- Sr2Bi2O7 (space group Imma), -0.5% biaxial strain in the (010) plane: hybrid DFT (HSE06) softest optical mode frequency at q = 0 (negative if unstable) 56.22 cm^-1